Simulation summary

Within transition-state theory on optB88-vdW//r2SCAN+rVV10, the reaction [C5H5N]H* + Hf(NMe2)4 → [C5H5N]Hf(NMe2)3* + HNMe2 (Hf(NMe2)4 = tetrakis(dimethylamido)hafnium) at a full inhibitor layer of pyridine (bound by pyridine + H* → C5H6N*; 1.4 per nm²) on amorphous TiO2 with 4.1 OH per nm² (1.46 nm² cell, gas at 10 Pa) (remark: not checked against measurements; a lower path may exist; from a constrained structure, not a true saddle; one patch of a glass that a learned potential made; the reference layer relaxed to a lower form; the top may be a constrained point on the way into the layer; with estimated vibrations) is found to have a decadic logarithm of the rate coefficient in s⁻¹ for reaction out of the adsorbed state at 250 °C of 5.0.
Within LDA, ZrO<sub>2</sub>:Te (Pca2₁, Te on 6.25% of cation sites) (stress-free, one quasi-random Zr30Te2O64 cell, single domain, axis 1 the long one and 3 along the polarization as counted from fluorite) (remark: not checked against measurements) is found to have a piezo coefficient d33 of -2.4 pm/V, a piezo coefficient d31 of -1.4 pm/V, a piezo coefficient d32 of -2.4 pm/V, a piezo coefficient d15 of -2.3 pm/V, a piezo coefficient d24 of 8.3 pm/V and a film piezoelectric modulus d33,f under substrate clamping, along c of -3.82 pm/V.
Acetic acid adsorbed on bare W(110) (1.13 nm² cell, gas at 10 Pa) was studied in transition-state theory on optB88-vdW//r2SCAN+rVV10 (remark: not checked against measurements; the adsorbed molecule has a nearly broken bond), where its common logarithm of the fraction of sites occupied by the intact molecule at equilibrium at 250 °C, disregarding reactions equals 0.0.
polar orthorhombic Hf<sub>0.5</sub>Zr<sub>0.5</sub>O<sub>2</sub> (space group 29) with cation-site Sb at 6.25% and compensating O vacancies on 1.56% of the O sublattice (stress-free, one quasi-random Hf15Zr15Sb2O63 cell) was studied in HSE06 (remark: not checked against measurements), where its calculated E<sub>gap</sub> (counting any defect levels) equals 3.39 eV.